- reaction Ru(EtCp)(dmpd)* → Ru(cyclo[C(CHCH3)CHCHCHCH])(dmpd)* + H* on Ru(0001) precovered with 7.5 CO per nm², 1.59 nm² cell, dmpd: 2,4-dimethylpentadienyl: harmonic transition-state theory on RPBE//rev-vdW-DF2 (remark: any barrier to entering the layer is left out; may be too fast, as any rise to the separated fragments isn't counted) log10 of the reaction probability per collision from the gas (300 °C, if the layer doesn't block it) -27.5
- the reaction Cu(dmap)2* → Cu(CH3N(CH3)CH2C(CH3)O)(dmap)* + H* on Al-terminated θ-CuAl2(001) precovered with 2.7 CH3CH(CH2)CH3 per nm², 1.83 nm² cell, dmap: 1-dimethylamino-2-propoxide: harmonic transition-state theory on optB88-vdW//rev-vdW-DF2 (remark: the same calculation in rev-vdW-DF2 missed its lab check on clean surfaces' barriers; the surface itself rearranges; the search may have missed a lower arrangement of the layer; any barrier to entering the layer is left out; may be too fast, as any rise to the separated fragments isn't counted) log10 of the reaction probability per collision from the gas (300 °C, if the layer doesn't block it) 0.0
- surface reaction NH3(ads) → NH2(ads) + H(ads) on Rh(211) precovered with 1.7 ethylcyclopentadienyl groups per nm², 1.78 nm² cell: harmonic transition-state theory on optB88-vdW//rev-vdW-DF2 (remark: the same calculation in rev-vdW-DF2 missed its lab check on clean surfaces' barriers; any barrier to entering the layer is left out) log10 of the reaction probability per collision from the gas (300 °C, if the layer doesn't block it) -2.4
- Ir(hfac)(CO)2(ads) → Ir(hfac)(CO)(ads) + CO(ads) on Ir(211) bearing 7.7 O atoms per square nanometre, 1.82 nm² cell, hfac: hexafluoroacetylacetonate: harmonic transition-state theory on RPBE//rev-vdW-DF2 (remark: the barrier may be far too high, as the path may not begin at the reactant's lowest pose; may be too fast, as any rise to the separated fragments isn't counted) log10 of the reaction probability per collision from the gas (300 °C, if the layer doesn't block it) -24.5
- the reaction HCHO* → HCO* + H* on Mo(110) precovered with 3.6 PF3 per nm², 1.12 nm² cell: harmonic transition-state theory on RPBE//rev-vdW-DF2 (remark: any barrier to entering the layer is left out) log10 of the reaction probability per collision from the gas (300 °C, if the layer doesn't block it) 0.0